DFT results

hexagonal PtTh2Ge2 (space group P6_3/mmc, hexagonal) / r2SCAN / E_f: -1.05 eV atom⁻¹
trigonal RhMg6Ge2H6 (space group P-3m1, trigonal) / r2SCAN / r2SCAN electron-phonon resistivity at 300 K in the lowest-resistivity direction: 42.71 μΩ cm / ratio of the largest to the smallest principal resistivity calculated with r2SCAN: 2.68 / Ziman resistivity ρe-ph at T = 77 K (r²SCAN): 3.44 μΩ cm / phonon-limited temperature coefficient of resistivity α (300 K): 0.545 % per K / r2SCAN Drude scattering time τ at 300 K: 13.1 fs / plasma energy ħω_p (r2SCAN): 2.63 eV
chalcopyrite LiInTe2 (space group I-42d) / r2SCAN+rVV10 / density ρ: 4.79 g cm⁻³ / energy relative to competing phases: -46 meV/atom / atomization energy per atom: 3.07 eV atom⁻¹ [lab value: density = 4.87 g/cm³ (tetragonal)]
triclinic Cu2OF3 (space group P-1, triclinic) / r2SCAN / volume per atom: 11.0 Å³/atom
Y4SiSb2Br (space group I4/mmm), compare: mixture / BEEF-vdW against the same mixture / BEEF-vdW energy relative to the mixture of competing phases: 66 meV/atom
orthorhombic TiPrO2N (space group P2_12_12_1, orthorhombic) / r2SCAN / ε_inf: 7.27
RbMgAlF6 (space group Imma) / r2SCAN / theoretical energy band gap: 7.59 eV
monoclinic NaGeNbO5 (space group Cc, monoclinic) / r2SCAN / density ρ: 4.32 g cm⁻³ / energy relative to competing phases: -6 meV/atom / atomization energy per atom: 5.60 eV atom⁻¹